rhombohedral V3W3Sb2 (space group R32, #155) by MGGAC -> D(E) averaged from about 0.2 eV below to about 0.2 eV above E_F 0.628 states/eV per atom